Simulation summary

amorphous In-Ga-Zn oxide (In:Ga:Zn = 3:1:2), O atom (bonded to 1 In, 1 Ga and 2 Zn; 2.91 Å from the defect) at an O vacancy (charge +2; the missing O was bonded to 2 In and 2 Zn; nearest metals Zn at 2.1 Å, In at 2.4 Å, In at 2.5 Å, Zn at 2.5 Å and In at 3.2 Å) by LAK on r2SCAN geometries (remark: such values missed their lab check; a learned potential made the glass) → quadrupole coupling C_Q of ¹⁷O -2.90 MHz
amorphous 5:1:6 indium-gallium-zinc oxide, O atom (neighbours Zn at 2.12 Å (which has 4 O), In at 2.13 Å (5 O), In at 2.16 Å (5 O), Zn at 2.17 Å (5 O); 2.27 Å from the defect) at an O vacancy (charge +2; the missing O was bonded to 1 In and 3 Zn; nearest metals Zn at 2.0 Å, In at 2.3 Å, Zn at 2.4 Å, Zn at 2.5 Å and In at 3.6 Å) by HSE06 on r2SCAN geometries (remark: such values missed their lab check; a learned potential made the glass) → quadrupole coupling C_Q of ¹⁷O -2.84 MHz, field-gradient asymmetry η 0.47
amorphous 1:2:1 indium-gallium-zinc oxide, O atom (bonded to 2 In and 1 Ga; 2.73 Å from the defect) at interstitial H (charge -1; as H on metal; nearest metals In at 1.8 Å, In at 2.6 Å, In at 3.2 Å, In at 3.4 Å and Ga at 3.4 Å) by HSE06 on r2SCAN geometries (remark: such values missed their lab check; a learned potential made the glass; usually not the lowest form at this charge) → quadrupole coupling C_Q of ¹⁷O 4.98 MHz
amorphous 2:2:1 indium-gallium-zinc oxide, O atom (bonded to 3 In and 1 Ga at 1.94 to 2.34 Å), undefected host, quenched structure no. 7 by DFT (r2SCAN) (remark: such values missed their lab check; a learned potential made the glass) → quadrupole coupling C_Q of ¹⁷O -2.69 MHz, field-gradient asymmetry η 0.79
a-InGaO (In:Ga = 2:1), O atom (neighbours Ga at 1.88 Å (which has 5 O), In at 2.05 Å (6 O), In at 2.18 Å (6 O); 2.75 Å from the defect) at interstitial H (charge -1; as H on metal; nearest metals Ga at 1.5 Å, Ga at 2.6 Å, Ga at 2.9 Å, In at 2.9 Å and In at 3.3 Å) by LAK on r2SCAN geometries (remark: such values missed their lab check; a learned potential made the glass; usually not the lowest form at this charge; includes a lasting rearrangement of the glass) → quadrupole coupling C_Q of ¹⁷O 3.66 MHz, field-gradient asymmetry η 0.58
amorphous In-Ga-Zn oxide (In:Ga:Zn = 1:1:2), O atom (bonded to 1 Ga and 2 Zn; 3.76 Å from the defect) at interstitial H (charge -1; as a hydroxyl; nearest metals Zn at 2.4 Å, Ga at 2.6 Å, Ga at 2.7 Å, Zn at 3.0 Å and Ga at 3.0 Å) by LAK on r2SCAN geometries (remark: such values missed their lab check; a learned potential made the glass; metals trap two of the electrons, and in HSE06 such forms are almost never as stable as charge +1) → quadrupole coupling C_Q of ¹⁷O 4.29 MHz
a-GaZnO (Ga:Zn = 1:5), O atom (bonded to 4 Zn; 3.21 Å from the defect) at interstitial H (charge -1; as a hydroxyl; nearest metals Zn at 2.5 Å, Zn at 2.5 Å, Zn at 2.6 Å, Zn at 2.6 Å and Zn at 3.1 Å) by DFT (r2SCAN) (remark: such values missed their lab check; a learned potential made the glass; metals trap two of the electrons, and in HSE06 such forms are almost never as stable as charge +1; includes a lasting rearrangement of the glass) → quadrupole coupling C_Q of ¹⁷O 2.55 MHz, field-gradient asymmetry η 0.40
amorphous InGaZnO4 (cooled at 270 K/ps), O atom (bonded to 2 In, 1 Ga and 1 Zn; to 2 In and 1 Ga without the defect; 3.47 Å from the defect) at interstitial H (charge -1; as a hydroxyl; nearest metals Zn at 2.4 Å, Ga at 2.4 Å, Ga at 2.8 Å, Ga at 3.4 Å and Ga at 3.6 Å) by HSE06 on r2SCAN geometries (remark: such values missed their lab check; a learned potential made the glass; metals trap two of the electrons, and in HSE06 such forms are almost never as stable as charge +1; includes a lasting rearrangement of the glass) → quadrupole coupling C_Q of ¹⁷O 4.37 MHz
amorphous 2:1:1 indium-gallium-zinc oxide, O atom (bonded to 2 In, 1 Ga and 1 Zn; 3.38 Å from the defect) at interstitial H (charge -1; as a hydroxyl; nearest metals In at 2.5 Å, In at 2.7 Å, Zn at 2.8 Å, Zn at 2.8 Å and In at 2.9 Å) by HSE06 on r2SCAN geometries (remark: such values missed their lab check; a learned potential made the glass; the structure isn't a minimum in HSE06; metals trap two of the electrons, and in HSE06 such forms are almost never as stable as charge +1; includes a lasting rearrangement of the glass) → quadrupole coupling C_Q of ¹⁷O 1.86 MHz
a-InZnO (In:Zn = 1:3), O atom (bonded to 1 In and 3 Zn; 3.40 Å from the defect) at an O vacancy holding one H (charge +1; as H on metal; the missing O was bonded to 3 In and 1 Zn; nearest metals Zn at 2.0 Å, In at 2.1 Å, In at 2.2 Å, In at 2.7 Å and Zn at 2.8 Å) by DFT (r2SCAN) (remark: such values missed their lab check; a learned potential made the glass; the sign means little, as η is near 1) → quadrupole coupling C_Q of ¹⁷O 2.10 MHz, field-gradient asymmetry η 0.93
amorphous In-Ga-Zn oxide (In:Ga:Zn = 4:1:1), O atom (bonded to 3 In and 1 Zn at 2.07 to 2.20 Å), defect-free, quenched sample 4 by LAK on r2SCAN geometries (remark: such values missed their lab check; a learned potential made the glass) → quadrupole coupling C_Q of ¹⁷O -2.66 MHz
am-Ga2O3, O atom (neighbours Ga at 1.84 Å (which has 4 O), Ga at 1.90 Å (4 O), Ga at 2.01 Å (5 O); 3.74 Å from the defect) at interstitial H (charge -1; as H on metal; nearest metals Ga at 1.5 Å, Ga at 1.9 Å, Ga at 2.9 Å, Ga at 3.2 Å and Ga at 3.3 Å) by HSE06 on r2SCAN geometries (remark: such values missed their lab check; a learned potential made the glass; usually not the lowest form at this charge) → quadrupole coupling C_Q of ¹⁷O 4.59 MHz, field-gradient asymmetry η 0.60
amorphous Ga-Zn oxide (Ga:Zn = 1:2), O atom (bonded to 2 Ga and 2 Zn; 3.49 Å from the defect) at interstitial H (charge +1; as a hydroxyl; nearest metals Zn at 2.3 Å, Ga at 2.4 Å, Ga at 2.8 Å, Zn at 3.0 Å and Zn at 3.1 Å) by LAK on r2SCAN geometries (remark: such values missed their lab check; a learned potential made the glass; includes a lasting rearrangement of the glass) → quadrupole coupling C_Q of ¹⁷O 3.65 MHz
amorphous Ga-Zn oxide (Ga:Zn = 5:1), O atom (bonded to 3 Ga at 1.84 to 1.95 Å), defect-free, quenched sample 1 by r2SCAN with semicore states (remark: such values missed their lab check; a learned potential made the glass) → quadrupole coupling C_Q of ¹⁷O 5.26 MHz
a-InGaO (In:Ga = 3:1), O atom (bonded to 3 Ga at 1.85 to 2.14 Å), undefected host, quenched structure no. 4 by HSE06 on r2SCAN geometries (remark: such values missed their lab check; a learned potential made the glass) → quadrupole coupling C_Q of ¹⁷O 4.14 MHz
amorphous 5:1:3 indium-gallium-zinc oxide, O atom (bonded to 3 In; 2.89 Å from the defect) at an O vacancy (charge 0; the missing O was bonded to 1 Ga and 2 Zn; nearest metals Ga at 1.6 Å, Zn at 1.7 Å, Zn at 1.8 Å, In at 3.0 Å and Ga at 3.4 Å) by HSE06 on r2SCAN geometries (remark: such values missed their lab check; a learned potential made the glass) → quadrupole coupling C_Q of ¹⁷O 6.20 MHz
amorphous In-Ga oxide (In:Ga = 1:5), O atom (bonded to 1 In and 2 Ga; 2.39 Å from the defect) at interstitial H (charge -1; as a hydroxyl; nearest metals Ga at 2.4 Å, Ga at 2.4 Å, In at 2.5 Å, In at 2.6 Å and Ga at 3.0 Å) by HSE06 on r2SCAN geometries (remark: such values missed their lab check; a learned potential made the glass; metals trap two of the electrons, and in HSE06 such forms are almost never as stable as charge +1) → quadrupole coupling C_Q of ¹⁷O 6.63 MHz
amorphous In-Ga-Zn oxide (In:Ga:Zn = 3:2:1), O atom (bonded to 4 In; 2.77 Å from the defect) at interstitial H (charge +1; as a hydroxyl; nearest metals Ga at 2.4 Å, In at 2.6 Å, In at 2.9 Å, In at 2.9 Å and In at 3.1 Å) by HSE06 on r2SCAN geometries (remark: such values missed their lab check; a learned potential made the glass; includes a lasting rearrangement of the glass) → quadrupole coupling C_Q of ¹⁷O -2.31 MHz
amorphous 2:3:1 indium-gallium-zinc oxide, O atom (bonded to 1 In, 1 Ga and 1 Zn at 1.82 to 2.10 Å), undefected host, quenched structure no. 1 by HSE06 on r2SCAN geometries (remark: such values missed their lab check; a learned potential made the glass) → quadrupole coupling C_Q of ¹⁷O 3.98 MHz
amorphous 1:1:4 indium-gallium-zinc oxide, O atom (bonded to 2 In and 2 Zn at 1.96 to 2.20 Å), undefected host, quenched structure no. 4 by LAK on r2SCAN geometries (remark: such values missed their lab check; a learned potential made the glass; the sign means little, as η is near 1) → quadrupole coupling C_Q of ¹⁷O -2.29 MHz
amorphous In-Ga-Zn oxide (In:Ga:Zn = 4:2:3), O atom (bonded to 3 In and 1 Zn at 2.01 to 2.24 Å), defect-free, quenched sample 5 by DFT (r2SCAN) (remark: such values missed their lab check; a learned potential made the glass) → quadrupole coupling C_Q of ¹⁷O 1.98 MHz, field-gradient asymmetry η 0.40
amorphous 1:3:6 indium-gallium-zinc oxide, O atom (bonded to 3 Ga; 3.43 Å from the defect) at interstitial H (charge -1; as a hydroxyl; nearest metals Zn at 2.5 Å, Ga at 2.5 Å, In at 2.6 Å, Zn at 2.6 Å and Zn at 2.9 Å) by HSE06 on r2SCAN geometries (remark: such values missed their lab check; a learned potential made the glass; metals trap two of the electrons, and in HSE06 such forms are almost never as stable as charge +1; includes a lasting rearrangement of the glass) → quadrupole coupling C_Q of ¹⁷O 5.81 MHz
a-InGaO (In:Ga = 1:1), O atom (bonded to 1 In and 2 Ga; 2.96 Å from the defect) at interstitial H (charge -1; as H on metal; nearest metals In at 1.8 Å, Ga at 2.7 Å, In at 2.8 Å, Ga at 2.9 Å and Ga at 3.1 Å) by HSE06 on r2SCAN geometries (remark: such values missed their lab check; a learned potential made the glass; usually not the lowest form at this charge) → quadrupole coupling C_Q of ¹⁷O 4.88 MHz
amorphous 1:3:2 indium-gallium-zinc oxide, O atom (bonded to 1 In, 1 Ga and 1 Zn; 3.19 Å from the defect) at an O vacancy (charge 0; the missing O was bonded to 2 Ga and 1 Zn; nearest metals Ga at 1.5 Å, Ga at 1.8 Å, Zn at 2.7 Å, Ga at 3.4 Å and Zn at 3.5 Å) by LAK on r2SCAN geometries (remark: such values missed their lab check; a learned potential made the glass) → quadrupole coupling C_Q of ¹⁷O 3.71 MHz